Simulation summary

## rock-salt ThN (Fm-3m)
rVV10 results
elastic constant C44: 74.98 GPa
Poisson's ratio (Hill average): 0.284
longitudinal speed of sound in a polycrystal: 5.019 km/s
transverse speed of sound in a polycrystal: 2.755 km/s
elastic Debye temperature: 350.6 K
measured: Debye temperature = 284 K (calorimetric)

## WMoS₃Se (P3m1)
PBE+D3(BJ) results
volume: 18 Å³ per atom

## Pb₅S₄Se (I4̄m2)
PET-OMat-S (machine-learned potential) results
volume: 37 Å³ per atom

## InCr₂VO₈ (C2/m)
PBE+U results
energy of formation: -1.8 eV per atom

## Bi₂FeAlO₆ (R3)
PET-OMat-S (machine-learned potential) results
lowest optical phonon at the zone centre (negative if imaginary): 82.63 cm⁻¹

## Ag₃AuCu₂Sn₂ (Amm2), -0.75% (001) biaxial strain
PET-OMat-S (machine-learned potential) results
energy relative to the unstrained cell: 0.544 meV/atom
mean in-plane stress, positive in tension: -0.638 GPa

## SnSi3C2Ge2 (Pm)
GGA-PBEsol results
volume: 16 Å³ per atom

## SbBN₂ (R3m), -2.4% (0001) biaxial strain
GGA-PBEsol results
density of states within about 0.2 eV of the Fermi level: 0.212 states/eV per atom
mean Fermi velocity: 5.220 10⁵ m/s
mean in-plane stress, positive in tension: -14.15 GPa